- ZrNbMoMn3 (space group P63mc): r2SCAN net moment 0.00 μB/atom
- InSnSiSb (space group P4/nmm, no. 129): r2SCAN+rVV10 net moment 0.00 μB/atom
- YScHfSe5 (space group C2/m): r2SCAN+rVV10 energy of formation -1.86 eV/atom
- Cr2GeO5 (space group P-1): r2SCAN+U+rVV10 volume 10.4 Å³/atom
- Ni2WAl (space group P-1): r2SCAN volume 12.5 Å³/atom
- K2Ba2SCl4 (space group P21/m, no. 11): r2SCAN energy of formation -2.49 eV/atom
- ZnGeSiO5 (space group P1): r2SCAN volume 11.3 Å³/atom
- Co3Pt (space group Pmmn, no. 59): r2SCAN net moment 1.51 μB/atom
- MgCo8Ru3 (space group P-3m1, no. 164): PBEsol bulk modulus 214 GPa
- TiCoGe (space group Pnma, no. 62): r2SCAN energy of formation -0.57 eV/atom
- TiMnFeGa (space group F-43m, no. 216), j: 0.85, double counting: fixed, bands: pbesol, kelvin: 600: PBEsol+DMFT at 600 K with J = 0.85 eV and a fixed double counting, paramagnetic paramagnet's gap by DMFT 0.0 eV, paramagnet's largest lasting local moment along one axis by DMFT 2.14 μB, largest instantaneous local moment along one axis by DMFT 2.72 μB
- FeRhIn6 (space group Pmn21, no. 31): PBEsol theoretical band gap 0.00 eV
- CsKCu4F12 (space group I-4m2, no. 119), (100) surface plane: r2SCAN ionization energy 7.16 eV
- HfO(NO3)2 (space group R-3, no. 148): r2SCAN+rVV10 density 3.85 g/cm³, energy above competing phases 39 meV/atom, cohesive energy 4.91 eV/atom
- Y4Mn3Ga4Al (space group R3m, no. 160): r2SCAN volume 19.8 Å³/atom
- SrCo2NbN3 (space group Cmc21, no. 36): r2SCAN volume 15.2 Å³/atom
- MgW2CoP4 (space group P21/m, no. 11): r2SCAN+rVV10 density 8.18 g/cm³, energy above competing phases 94 meV/atom, cohesive energy 5.18 eV/atom, states at Fermi level 0.37 per eV per atom
- Ca2MgO3 (space group P-3m1): r2SCAN bulk modulus 129 GPa
- GaGeSi2N5 (space group P21/c): r2SCAN volume 11.4 Å³/atom
- SrLaNbO5 (space group Pna21), no spin: r2SCAN energy of formation -3.34 eV/atom
- LuCr2Mo5O12 (space group R3, no. 146): r2SCAN+U largest atomic moment 2.43 μB, lead of parallel spins over the best other order -155 meV per magnetic atom
- chalcopyrite MgGeAs2: r2SCAN energy of formation -0.36 eV/atom
- RuNb2O7 (space group P1, no. 1): r2SCAN+rVV10 energy of formation -2.35 eV/atom
- Na3CaY3Te7 (space group R3m, no. 160): r2SCAN+rVV10 density 4.79 g/cm³, energy above competing phases 30 meV/atom, cohesive energy 4.18 eV/atom